DFT results

Q: What does r2SCAN meta-GGA give for F-43m InP containing 6.1×10²⁰ cm⁻³ of Bi_P defects (3.12% of P sites) (ordered neutral dopants, r2SCAN+rVV10 lattice parameters of the pristine host, spin-orbit coupling neglected) (remark: not checked against measurements)?
A: The zone-folding-corrected conduction-band group velocity relative to the undoped band's, at the Fermi level that one electron per dopant would give is 1.01, the unfolded conduction band (CB) weight at the Fermi level for an electron density equal to the dopant density is 97 %, the relative Bi weight in conduction-band states at the one-electron-per-dopant filling level is 0.7 % and the fraction of the conduction band on the replaced host atom prior to doping, at the filling level for one electron per dopant is 1.2 %.

Q: What does transition-state theory on CCSD(T)//PBE0-D3(BJ) give for the gas-phase reaction VI4 + H2O → VI3(OH) + HI (remark: not checked against measurements; the program warned about an electronic state; the barrier from the reactants' complex may be much higher)?
A: The log10 of the effective first-order rate constant in s⁻¹ for 100 Pa of coreactant at 200 °C is -2.1, the log10 of the effective first-order rate constant in s⁻¹ for 100 Pa of coreactant at 300 °C is -1.2 and the log10 of the effective first-order rate constant in s⁻¹ for 100 Pa of coreactant at 400 °C is -0.5.

Task: estimate the r2SCAN+rVV10 result for the reaction Ta-O + NH3 → Ta-NH2 + H-O of one molecule with one Ta-O bond in a-Ta2O5 (at one Ta–O–Ta linkage of 153°, 1.92 Å breaking bond selected for a low-energy final state, target Ta bonded to 5 O, leaving O to 2 Ta) (remark: a learned potential made the glass; the attacked bond doesn't fully break).
Answer: zero-point correction to E_TS, with the free gas and the empty glass as reference 0.02 eV

Q: What does r2SCAN meta-GGA give for Co solute at the Σ3 (111)[1-10] STGB in fcc Cu (X_Cu substitutional at the GB, distance to GB plane 2.1 Å, one X atom per 0.66 nm²) (remark: this method missed its lab check)?
A: The segregation energy ΔE_seg from a bulk Cu substitutional site (negative if bound) is 0.01 eV.

Q: What does LC-ωPBE + transition-state theory with a kT/h prefactor give for a C-centred dangling bond with Si₃ back-bonds near the nitrogen-incorporated SiO2/4H-SiC polar-face interfaces (0.9 Å into the 4H-SiC from interface 2, the C face, (000-1), of 4H-SiC against nitrided SiO2, total charge 0, reaction: C• + H2 → C-H + H) (remark: one path at one site in one model; the same calculation in HSE06 missed its lab check)?
A: The log10(k_rev/s⁻¹) with zero-point energy correction at 125 °C is 10.7 and the log10(k_rev/s⁻¹) with zero-point energy correction at 400 °C is 11.8.

Q: What does r2SCAN+rVV10 give for a wurtzite Al0.67Sc0.33N (0001) film sandwiched between short-circuited SrO-terminated SrRuO3(001) electrodes (8 cation planes thick, ordered alloy with zigzag chains of the rarer cation, cubic perovskite SrRuO3 strained to fit the film, abrupt single-domain model, polarity named as it started, at the interface that the polarization points toward) (remark: not checked against measurements; the electrode is strained by up to 6.2%; the film didn't stay uniform, so its phase and any polarization are only the starting ones; an electrode reconstructed)?
A: The surface density of contacts between the film's Sc and the electrode's Sr is 7.2 per nm², the d_min(Sc_film–Sr_electrode) is 3.34 Å and the avg. contact length, film Sc to electrode Sr is 3.58 Å.

Q: What does transition-state theory on rev-vdW-DF2//r2SCAN+rVV10 give for the reaction MoCp2H2 → MoH(C5H5)2* + H* (MoCp2H2 = bis(cyclopentadienyl)dihydridomolybdenum) on bare Pt(111) (1.07 nm² cell, gas at 10 Pa) (remark: this method missed its lab check on sticking probabilities; its electronic state is in doubt; the adsorbed molecule has a nearly broken bond; with estimated vibrations)?
A: The log10 k_fwd (k_fwd in s⁻¹, adsorbed reactant) at 250 °C is 4.8.

Task: estimate the r2SCAN+rVV10 result for one HF molecule in amorphous Si40C44H60 (SiC:H, [H] = 42 at.%) (at one cell's bottleneck, in a ring of 12 Si and 12 C atoms, centred 1.52 Å from the nearest atom of the undisturbed glass, closest contact H to H 1.15 Å, at the transition state) (remark: the glass is a bond-switching model).
Answer: net Bader charge on the molecule -0.12 e, internuclear distance of the molecule's bond 0.977 Å, maximum atomic displacement of the glass 0.62 Å and strain energy E_strain of the host glass 0.59 eV

Q: What does transition-state theory on optB88-vdW//r2SCAN+rVV10 give for trichloro(cyclopentadienyl)hafnium adsorbed on bare TiN(100) (1.16 nm² cell, gas at 10 Pa) (remark: not checked against measurements)?
A: The log10(θ) at adsorption-desorption equilibrium for the intact molecule, 250 °C, reactions ignored is 0.0.

Task: estimate the r2SCAN on HSE06 geometries result for the oxygen-germanium pair (O_i–Ge_Si) in quartz (SiO2) [P3221] (charge -1, spin 1/2, about C1 symmetry, nucleus: O with 2 Si at 1.59 to 1.62 Å, 4.49 Å from the atom with the most spin) (remark: in a test radical the isotropic part was over 25% off the all-electron value).
Answer: ¹⁷O hyperfine coupling (A_xx + A_yy + A_zz)/3 -10.7 MHz and uniaxial hyperfine constant b of the oxygen-17 nucleus (A∥ = a + 2b) -2.92 MHz

Task: estimate the PBE0-D3(BJ)/SMD//B3LYP-D4 result for the cleavage of the Ge–Sn bond by aqueous F⁻ in the GeF3-SnH3 cluster model of GeSn (1 M etchant, 3 more waters treated explicitly, associative channel) (remark: this method missed its lab check).
Answer: complexation free energy at 25 °C (reactant complex minus separated reactants) 40.5 kJ/mol, relative free energy ΔG of the adduct IM1 at 25 °C (separated reactants taken as zero) 5.8 kJ/mol, Gibbs free energy of TS2 (Ge–O bond formation) relative to the separated reactants at 25 °C 20.2 kJ/mol, ΔG(IM2) relative to isolated reactants (adduct, T = 25 °C) 16.9 kJ/mol, Gibbs energy ΔG of the Ge–Sn bond-breaking transition state TS3 at 25 °C referenced to infinitely separated reactants 108.2 kJ/mol and Gibbs free energy of intermediate 3 (bond cleaved, new group on the central atom) relative to the separated reactants at 25 °C 97.0 kJ/mol

Task: estimate the scalar-relativistic Hartree-Fock result for the helium–magnesium neutral-atom pair in isolation (lowest-energy electronic solution found, vs. two non-interacting atoms) (remark: not checked against measurements).
Answer: energy relative to the separated atoms at R = 3.25 Å 0.067 eV

Task: estimate the LAK on r2SCAN geometries result for an O atom (bonded to 3 In and 1 Zn at 1.98 to 2.32 Å) in amorphous In-Ga-Zn oxide (In:Ga:Zn = 10:1:1) (defect-free, quenched sample 3) (remark: such values missed their lab check; a learned potential made the glass).
Answer: ¹⁷O quadrupole coupling C_Q (eQV_zz/h) -2.63 MHz

Q: What does r2SCAN-D4//ωB97X-D3(BJ) give for the gas-phase dissociative electron attachment e⁻ + Si(allyl)(OMe)3 → Si(allyl)(OMe)2 + OCH3⁻ (remark: not checked against measurements)?
A: The thermochemical threshold E_th(0 K) is 3.28 eV.

Task: estimate the harmonic transition-state theory on optB88-vdW//rev-vdW-DF2 result for the conversion of one adsorbed CH3C(C)C(C)CH3 to 2 adsorbed CH3CC species on Ru/Si-terminated, (110)-oriented RuSi with the CsCl crystal structure (remark: the same calculation in rev-vdW-DF2 missed its lab check on barriers).
Answer: log10(k_1/s⁻¹), forward step, T = 200 °C -4.4, log10(k_1/s⁻¹), forward step, T = 300 °C -1.1, log10(k_1/s⁻¹), forward step, T = 400 °C 1.2 and log10 of the reverse reaction rate per site in s⁻¹ at unit coverages and 300 °C 4.8

Q: What does HSE06 (partly with r2SCAN force constants) + T-matrix give for an interstitial arsenic atom (As_i) in bixbyite In2O3 [Ia-3] (net charge +3 e) (remark: not checked against measurements; the defect's scattering is probably a little low; a weak resonance can come from the cell's size; rough, as an atom is too loosely held to be harmonic)?
A: The resonance frequency for phonon scattering is 0.43 THz.